DFT results

formula  symmetry  theory  remark  heat of formation [eV/atom]
HfMnIrGe  F-43m  MACE-MPA-0+D3(BJ) (machine-learned potential)  -  -0.44
HgCd3Se3Te  P3m1  PET-OMat-S (machine-learned potential)  -  -0.48
Ta4VMn5  P4/mmm  BEEF-vdW  doubtful: it includes the strain energy of another functional's geometry  -0.26
MgCd3Se3Te  Amm2  HSE06  -  -0.86
ZnSn3O4  P4mm  rev-vdW-DF2  -  -1.36
Ni2CuPb  Pmmn  PET-OMat-S (machine-learned potential)  -  0.16
Ba2Zn7Al  P-4m2  PBEsol  -  -0.18
Hf2Zr2N3  R3m  PET-MAD-S 1.6 (machine-learned potential)  -  -1.65